Formula; Symmetry; System; Method; Vacuum work function [eV]; expt.
Pd9Si2; Pnma; (011) surface; DFT (r2SCAN); 4.65; -
Sc₄CoNi₂; I4/mmm; (001) face; DFT (r2SCAN); 3.43; -
Sc₅Pb₃; P6₃/mcm; (11-22) face; r2SCAN+rVV10; 3.73; -
La2AuP2O; C2/m; (10-1) surface; DFT (r2SCAN); 3.21; -
NdIr₂; Fd-3m; (331) face; DFT (r2SCAN); 3.46; -
CrMn₈Ni₉Al₁₈; C2/m; (11-1) face; DFT (r2SCAN); 4.73; -
Pd₂AgBi; Fm-3m; (211) face; DFT (r2SCAN); 4.42; -
La6Ge3N2; I4/mmm; (101) surface; DFT (r2SCAN); 2.28; -
Sr₂Pd₆Ge; C2/m; (001) face; DFT (r2SCAN); 4.40; -
YPd₂Ge; Pnma; (111) face; DFT (r2SCAN); 3.84; -
BaPdIn; Pbcm; (011) face; DFT (r2SCAN); 2.76; -
CaGa2; P63/mmc; (10-12) surface; DFT (r2SCAN); 3.28; -
PdBi; P6₃/mmc; (11-20) face; DFT (r2SCAN); 4.37; -
kotulskite (PdTe); -; (21-30) face; DFT-LDA; 4.97; -
YHf₃N; Pm-3m; (221) face; DFT (r2SCAN); 3.37; -
Mn₃GeC; Pm-3m; (310) face; DFT (r2SCAN); 4.21; -
CoB; Pnma; (210) face, without spin polarization; DFT (r2SCAN); 5.33; -
NbPd₂Pt; Pmmn; (021) face; DFT (r2SCAN); 4.73; -
TaRuB; Pmma; (311) face; r2SCAN+rVV10; 4.80; -
Co₃Si₂; P-3m1; (10-11) face, without spin polarization; DFT (r2SCAN); 4.77; -
ScIr₃B; Pm-3m; (210) face; r2SCAN+rVV10; 4.55; -
Ti₂Ge; P6₃/mmc; (11-20) face; DFT (r2SCAN); 4.20; -
C15 HfNi₂; Fd-3m; (210) face, without spin polarization; DFT (PBEsol); 4.10; -
full-Heusler MgPd₂Sb; -; (210) face; r2SCAN+rVV10; 4.35; -
RuIr₂Si₂; P-3m1; (10-13) face; DFT (r2SCAN); 5.01; -
Zr5As2Te4; R-3m; (0001) surface; r2SCAN+D4; 5.16; -
AuBi₂; P-3m1; (0001) face; r2SCAN+D4; 3.93; -
ZrTe₃; P2₁/m; (001) face; r2SCAN+rVV10; 5.01; -
Hf6PtBi2; P-62m; (10-10) surface; DFT (r2SCAN); 4.09; -
Nb₃B₂; P4/mbm; (301) face; DFT (r2SCAN); 3.96; Nb3B2 (P4/mbm): work function 3.35 eV (extrapolated to 0 K from linear high-temperature dependence)
UHf₄N₅; R-3m; (10-14) face; DFT (r2SCAN); 2.88; -
Fe₈Co; I4/mmm; (332) face; DFT (r2SCAN); 4.12; -